formula, case, method, remark, core-level Ru 3d5/2 binding-energy shift (relative to the substrate's own line) [eV]
bare RuAl (110) substrate, "surface Ru atom (bonded to 6 Al and 4 Ru, and to 2 Cl of the adsorbate; 0.2 Å above the adsorbate-free surface's top heavy atom) beside reacted SOCl2 (split into OS (on Al and Ru) and 2 × Cl (on Al and Ru)), surface coverage 1.00 nm⁻²", PBEsol ΔSCF on r²SCAN+rVV10 geometries, "its lab check passed, but had no case like this; other products may be lower", 0.17